{"formula": "CH3C(CH2)NCCH2* → CH3C(CH)NCCH2* + H* on the Si-terminated CoSi2(111) surface", "xc": "harmonic transition-state theory on RPBE//rev-vdW-DF2", "log10 k_f(200 °C) in s⁻¹": 5.1, "log10 k_f(300 °C) in s⁻¹": 6.4, "log10 k_f(400 °C) in s⁻¹": 7.3, "log10 of the reverse rate constant in s⁻¹ at 300 °C, per site at unit coverages": 7.7, "log10 γ at 300 °C, γ = reaction probability per gas-surface collision": -3.0}
{"formula": "wurtzite GaN with Zn on 12.5% of the cation sites and Ti on 12.5% of the cation sites", "case": "stress-free, one quasi-random Ga36Zn6Ti6N48 cell, uniform polarization reversal through the layered hexagonal structure", "xc": "r2SCAN+rVV10", "cell volume per cation at the saddle point [Å3]": 22.33, "c/a ratio in the transition-state geometry": 1.395, "calculated band gap E_g (at the transition state) [eV]": 1.37}
{"formula": "nitrogen substituting for oxygen in amorphous indium gallium zinc oxide (In:Ga:Zn = 2:1:3)", "case": "at an O site originally bonded to Ga at 1.78 Å, Zn at 1.88 Å, Zn at 1.97 Å", "xc": "HSE06 (relaxed in HSE06)", "remark": "a learned potential made the glass; not checked against measurements, and a related check on crystals missed; the RPA puts such levels lower in energy; one site in one model", "(−/+) charge transition level below the CBM [eV]": 0.37}
{"formula": "gaseous TiCl3(NEt2)", "case": "name: trichloro(diethylamido)titanium", "xc": "ωB97M-V//ωB97X-D3(BJ)", "N(2p) character of the hole left by vertical ionisation [%]": 56, "Ti(3d) character of the hole left by vertical ionisation [%]": 12, "Cl(3p) character of the hole left by vertical ionisation [%]": 11, "C(2p) character of the hole left by vertical ionisation [%]": 10, "H(1s) character of the hole left by vertical ionisation [%]": 8, "root-mean-square orbital radius r_rms of the electron removed by vertical ionization [Å]": 1.8}
{"formula": "wurtzite Al0.75Sc0.25N with Ga on 33.3% of the cation sites", "case": "stress-free, one quasi-random Al20Ga16Sc12N48 cell", "xc": "DFT-r2SCAN", "remark": "the same calculation in r2SCAN+rVV10 missed its lab check", "k_t² [%]": 9.8}
{"formula": "a-In–Ga–Zn–O with cation ratio In:Ga:Zn = 2:1:1", "case": "O atom (bonded to 1 In, 1 Ga and 1 Zn at 1.82 to 2.04 Å), defect-free, quenched sample 7", "xc": "LAK on r2SCAN geometries", "remark": "such values missed their lab check; a learned potential made the glass", "nuclear quadrupole coupling constant C_Q of ¹⁷O [MHz]": 4.21}
{"formula": "α-cristobalite SiO2(101) surface with 4.9 single silanol groups per nm²", "case": "band of the torsion of OH bonded to Si (one mode per cell) at the reacting site before the step O-HfCl3* + NH3 → O-HfCl2(NH2)* + HCl (earlier: HfCl4 binds at O-H and loses Cl as HCl), 1.6 nm² cell", "xc": "DFT-PBEsol", "remark": "not checked against measurements", "IR intensity per cell with the field normal to the surface [km/mol]": 4.5}
{"formula": "4H-SiC", "sg": "P63mc", "case": "vacancy of C next to interstitial H, 4H polytype, charge 0, spin 1/2, on the quasi-cubic site of C, about Cs symmetry, nucleus: Si with 4 C at 1.87 to 1.90 Å, 3.02 Å from the atom with the most spin, mean of 2 alike", "xc": "DFT-HSE06", "remark": "the isotropic part lacks core polarization", "isotropic hyperfine constant a(²⁹Si) [MHz]": -15.7, "anisotropic ²⁹Si hyperfine constant b (A∥ = a + 2b) [MHz]": -1.61}
{"formula": "vapor-phase oxidative addition (OA) step RhCl(PF3) + NH3 → RhH(NH2)Cl(PF3)", "xc": "transition-state theory with Eckart tunneling on PW6B95-D3(BJ)//ωB97X-D3(BJ)", "remark": "the same calculation in ωB97M-V missed its lab check on rates; needs a change of spin, so may be far slower; may be far slower at low pressure", "log10 of the high-pressure-limit rate constant (cm³ molecule⁻¹ s⁻¹) for the singlet pathway at 100 °C": -15.9, "log10 of the high-pressure-limit rate constant (cm³ molecule⁻¹ s⁻¹) for the singlet pathway at 200 °C": -15.5, "log10 of the high-pressure-limit rate constant (cm³ molecule⁻¹ s⁻¹) for the singlet pathway at 300 °C": -15.1, "log10 of the high-pressure-limit rate constant (cm³ molecule⁻¹ s⁻¹) for the singlet pathway at 400 °C": -14.8}
{"formula": "surface step SiH2OC(CH3)(CHC(CH3)(O))* → SiHOC(CH3)(CHC(CH3)(O))* + H* on the Mo(111) surface", "xc": "harmonic transition-state theory on rev-vdW-DF2", "remark": "this method missed its lab check on barriers", "log10 k_f(200 °C) in s⁻¹": 11.2, "log10 k_f(300 °C) in s⁻¹": 11.6, "log10 k_f(400 °C) in s⁻¹": 11.9, "log10 of the reverse rate constant in s⁻¹ at 300 °C, per site at unit coverages": 9.0}
{"formula": "zincblende gallium(III) arsenide", "case": "Pt at the Ga position (Pt_Ga)", "xc": "r2SCAN with HSE06 band edges", "remark": "spin-orbit coupling matters here, and is left out; less sure for a partly filled d or f shell; a charge may not be stable", "(2−/−) charge transition level above the VBM [eV]": 1.18, "(2−/−) charge transition level below the CBM [eV]": 0.18}
{"formula": "a-InGaZnO4 at a low density of 4.75 g/cm³", "case": "Ga atom (bonded to 4 O; 3.21 Å from the defect) at an O vacancy holding two H (charge +2; as one H on metal and a hydroxyl; the missing O was bonded to 2 In and 1 Ga; nearest metals Ga at 1.7 Å, In at 2.0 Å, In at 2.3 Å, In at 3.6 Å and Zn at 4.6 Å)", "xc": "DFT-r2SCAN", "remark": "such values missed their lab check; a learned potential made the glass", "⁷¹Ga quadrupole coupling C_Q (eQV_zz/h) [MHz]": 9.2, "EFG tensor asymmetry": 0.81}
{"formula": "amorphous In-Ga-Zn oxide (In:Ga:Zn = 4:1:1)", "case": "O atom (of a hydroxyl; neighbours Ga at 1.84 Å (which has 4 O), In at 2.20 Å (6 O); H at 0.967 Å; 0.97 Å from the defect) at interstitial H (charge -1; as a hydroxyl; nearest metals Ga at 2.5 Å, Zn at 2.7 Å, In at 2.7 Å, Zn at 3.1 Å and In at 3.2 Å)", "xc": "LAK on r2SCAN geometries", "remark": "such values missed their lab check; a learned potential made the glass; it may ionize in a larger cell; metals trap two of the electrons, and in HSE06 such forms are almost never as stable as charge +1; the sign means little, as η is near 1", "nuclear quadrupole coupling constant C_Q of ¹⁷O [MHz]": -7.46, "EFG tensor asymmetry": 0.89}
{"formula": "AlN(10-10), with one OH on each top Al and one H on each top N", "case": "Cl atom (no bond to the surface; accepting an H bond from N, accepting 2 H bonds from O) of reacted SiCl4 (split into Cl3Si (on O) and Cl (with no bond to the surface)), coverage 1.08 per nm²", "xc": "r2SCAN ΔSCF on r2SCAN+rVV10 geometries", "remark": "its lab check passed, but had no case like this; the surface is metastable, as it has a lower form; other products may be lower", "Cl 2p3/2 XPS peak position on a binding-energy scale zeroed at the adsorbate-free surface's vacuum level and calibrated with one measured line [eV]": 202.26}
{"formula": "Mo(NH3)Cl3(ad) → Mo(HCl)(NH2)Cl2(ad) step on the Mo/N termination of β-Mo2N(001)", "xc": "optB88-vdW//rev-vdW-DF2", "remark": "this method puts whole depositions too far uphill", "energy change of the surface reaction, each species adsorbed on its own [eV]": 1.28}
{"formula": "diamond cubic Si", "sg": "Fd-3m", "case": "Cl on Si's site, charge +2, spin 1/2, about C2v symmetry, nucleus: Si with 4 Si at 2.35 to 2.36 Å, 5.68 Å from the atom with the most spin, mean of 2 alike", "xc": "DFT-HSE06", "net unpaired spin inside the atomic Voronoi polyhedron [electrons]": 0.006, "site-projected net spin of s character (PAW sphere) [electrons]": 0.001, "integrated p spin density inside the atomic PAW sphere [electrons]": 0.001}
{"formula": "pristine Cu(111)", "case": "H2O adsorbed on a full inhibitor layer of aniline (bound by aniline → C6H6N* + ½ H2; 5.4 per nm²), 1.48 nm² cell", "xc": "r2SCAN+rVV10", "remark": "this method missed its lab check on layers' densities and losses; the reference surface relaxed to a lower form", "molecular adsorption energy, E(surface + molecule) − E(surface) − E(molecule) [eV]": -0.21}
{"formula": "Si2N2O", "sg": "Cmc21", "case": "P on Si's site, charge -2, spin 1/2, about C1 symmetry, nucleus: Si with 1 O at 1.62 Å and 3 N at 1.72 to 1.74 Å, 2.74 Å from the atom with the most spin", "xc": "DFT-HSE06", "remark": "this charge is never the stable one; the isotropic part lacks core polarization", "isotropic hyperfine constant a(²⁹Si) [MHz]": -10.4, "anisotropic ²⁹Si hyperfine constant b (A∥ = a + 2b) [MHz]": -0.83}
{"formula": "amorphous Si3N4 with surface densities of 4.3 NH2 and 4.3 NH per nm²", "case": "reaction [C2H2N3]* + Hf(NMe2)4 → NMe2* + [C2H2N3]Hf(NMe2)3 (Hf(NMe2)4 = tetrakis(dimethylamido)hafnium) at a full inhibitor layer of 1,2,4-triazole (bound by triazole + NH2* → C2H2N3* + NH3; 3.4 per nm²), less one molecule per cell,, 1.16 nm² cell, gas at 10 Pa", "xc": "transition-state theory on rev-vdW-DF2//r2SCAN+rVV10", "remark": "not checked against measurements; its edge-sharing tetrahedra may be unusually reactive; one patch of a glass that a learned potential made; the slab has a lower form; with estimated vibrations", "common logarithm of the forward reaction rate coefficient (per second, from the adsorbed state) at 250 °C": -5.7}
{"formula": "OH-terminated amorphous Al2O3 (7.2 OH nm⁻²)", "case": "C atom (bonded to N and 2 C; one of 2 alike) of intact adsorbed benzotriazole, coverage 0.90 per nm²", "xc": "PBEsol ΔSCF on r2SCAN+rVV10 geometries", "remark": "not checked against measurements; one small patch, and a learned potential made the glass; the surface is metastable, as it has a lower form", "core-level C 1s binding-energy shift (relative to C bonded to N and 2 C in gaseous benzotriazole, 1.38, 1.40 and 1.41 Å from its heavy neighbours) [eV]": 0.08}
{"formula": "zincblende GeSi", "case": "N at the Ge position (N_Ge), ordered model, neutral, 1 unpaired electron, N relaxed off the site", "xc": "DFT-HSE06", "remark": "from a small supercell, whose images affect the defect strongly", "N–Si distance for the 3 nearest Si atoms among the neighbors of N and of its initial site [Å]": 1.84, "N–Si stretching force constant for the 3 nearest Si atoms among the neighbors of N and of its initial site [eV/Å²]": 8.3, "N–Si distance (4th nearest Si among the neighbors of N and of its original site) [Å]": 3.19, "N–Si stretching force constant for the 4th nearest Si among the neighbors of N and of its initial site [eV/Å²]": -0.1}
{"formula": "adsorbed Al(N(CH3)2)Cl2 on the Al-terminated (110) facet of Al3Ti", "xc": "rev-vdW-DF2", "remark": "this method missed its lab check on binding energies", "harmonic ΔG_ads at 200 °C, 10 Pa [eV]": -1.06, "harmonic ΔG_ads at 300 °C, 10 Pa [eV]": -0.77, "harmonic ΔG_ads at 400 °C, 10 Pa [eV]": -0.49}
{"formula": "tetragonal stannous oxide", "case": "complex of H at an interstitial site and H at an interstitial site (H_i–H_i), charge 0, atom: O with 4 Sn at 2.19 to 2.25 Å, 2.3 Å from the defect", "xc": "HSE06 ΔSCF on r2SCAN geometries", "remark": "such values missed their lab check", "change in oxygen 1s binding energy from its perfect-crystal value [eV]": -0.09}
{"formula": "Rb–Pb pair (neutral atoms, isolated)", "case": "lowest electronic state found, head-on collision, by centre-of-mass energy", "xc": "scalar-relativistic CCSD(T)", "remark": "not checked against measurements", "apsis of the collision at 300 eV [Å]": 0.985, "apsis of the collision at 1000 eV [Å]": 0.729, "apsis of the collision at 3000 eV [Å]": 0.528}
{"formula": "pristine W(110)", "case": "bis(diethylamino)silane adsorbed on a full inhibitor layer of butanethiol (bound by BuSH → C4H9* + S* + ½ H2; 2.7 per nm²), 1.48 nm² cell", "xc": "optB88-vdW//r2SCAN+rVV10", "remark": "not checked against measurements", "molecular adsorption energy, E(surface + molecule) − E(surface) − E(molecule) [eV]": -1.15}
{"formula": "4-layer WSe2 structure ordered AbA, BaB, AbA, BaB from bottom to top", "case": "sites lettered from the bottom, anions in capitals", "xc": "HSE06 on r2SCAN+rVV10 geometries", "remark": "not checked against measurements", "calculated band gap E_g [eV]": 1.64}
{"formula": "vacant O site near the boundary between non-crystalline HfO2 and non-crystalline InGa3Zn2O8", "case": "6.3 Å into the amorphous InGa3Zn2O8 from interface 1, at a site bonded to 2 Ga + 1 In", "xc": "HISS", "remark": "one site in one model; a metastable level in HSE06; the glass itself may hold the carrier; a nearby site is lower; a lower state of another sort isn't counted; a lower structure may be missing; the same calculation in HSE06 missed its lab check", "trap energy E_T − E_V for the +2/+1 transition, with respect to the a-InGa3Zn2O8 valence band [eV]": 3.27}
{"formula": "one Al atom on suspended single-layer 1H-MoSe2 with one O substituting for Se on the upper side", "case": "where it lands from above", "xc": "r2SCAN+rVV10", "remark": "this method missed its lab check", "h above the central plane of the sheet [Å]": 2.83}
{"formula": "Ge–H bond oxidation in GeH(GeH3)2-H (germanium cluster model) by aqueous H2O2", "case": "6 further explicit waters, etchant at 1 mol/L, one-step oxidation", "xc": "r2SCAN-D4/SMD//B3LYP-D4", "remark": "this method missed its lab check", "ΔG(separated reactants → reactant complex) at 25 °C [kJ/mol]": 28.1, "Gibbs energy of the transition state relative to the separated reactants (Ge-O forms, H-O forms, Ge-H breaks, O-O breaks and H transfer, 25 °C) [kJ/mol]": 89.0, "G(product complex) − G(separated reactants) at 25 °C [kJ/mol]": -334.5}
{"formula": "monoclinic hafnia", "sg": "#14", "case": "complex of an O interstitial and an O interstitial (O_i–O_i), in its lowest form at each charge", "xc": "DFT-r2SCAN", "remark": "not checked against measurements", "V_rel (q = +1, E_F = VBM) [Å3]": 9.3, "relaxation volume for q = +1, E_F at the CBM [Å3]": 10.1}
{"formula": "GaAl7N8", "sg": "#8", "case": "Be at the Al position (Be_Al), an ordered alloy, on the 4b site with 4 N neighbours at a mean 1.89 Å, with the pure elements as reservoirs", "xc": "DFT-HSE06", "remark": "not checked against measurements", "E_form (E_F at midgap) [eV]": 1.83, "defect charge state q (E_F at midgap) [e]": -1, "charge-state 0 formation energy (E_F at the VB maximum) [eV]": 3.50, "charge-state -1 formation energy (E_F at the VB maximum) [eV]": 4.44}
{"formula": "beta1-NiZn", "sg": "#123", "case": "r2SCAN structure", "xc": "r2SCAN + Boltzmann transport with a constant mean free path", "remark": "this method missed its lab check; the bands' parts of the mean Hall coefficient nearly cancel, so unequal scattering could change even its sign; so anisotropic that a polycrystal's value can lie far from the mean", "n_H(295 K) from the magnitude of the mean Hall coefficient [×10²² cm⁻³]": 35.6, "Hall mobility per nanometre of carrier mean free path (T = 295 K) [cm²/(V s)]": 0.179}